CHC-covered Si-terminated (10-11) surface of hexagonal MoSi2, in-plane cell area 1.07 nm² by r2SCAN+rVV10//rev-vdW-DF2 (remark: not checked against measurements; lies above a mixture of thinner and denser layers in rev-vdW-DF2) → mean energy of formation per adsorbate from CH4(g) and H2(g) at 5.6 per nm² 3.22 eV
surface-bound CH3O on the (211) facet of iridium, in-plane cell area 1.09 nm² by rev-vdW-DF2 (remark: the surface itself rearranges) → integral formation energy per adsorbate at 12.8 nm⁻² coverage, vs. CH4(g), H2O(g) and H2(g) 1.65 eV
surface-bound CH3C on the (110) facet of molybdenum, in-plane cell area 1.12 nm² by rev-vdW-DF2 → mean energy of formation per adsorbate from CH4(g) and H2(g) at 8.9 per nm² 1.12 eV, mean energy of formation per adsorbate from CH4(g) and H2(g) at 9.8 per nm² 1.30 eV, mean energy of formation per adsorbate from CH4(g) and H2(g) at 10.7 per nm² 1.47 eV
layer of C adatoms on the Si-terminated C49-TiSi2(021) surface (a < c < b setting), in-plane cell area 1.36 nm² by r2SCAN+rVV10//rev-vdW-DF2 (remark: not checked against measurements) → mean energy of formation per adsorbate from CH4(g) and H2(g) at 0.7 per nm² 1.38 eV, mean energy of formation per adsorbate from CH4(g) and H2(g) at 2.2 per nm² 1.37 eV, mean energy of formation per adsorbate from CH4(g) and H2(g) at 3.7 per nm² 1.37 eV, mean energy of formation per adsorbate from CH4(g) and H2(g) at 5.9 per nm² 1.80 eV, mean energy of formation per adsorbate from CH4(g) and H2(g) at 7.4 per nm² 1.91 eV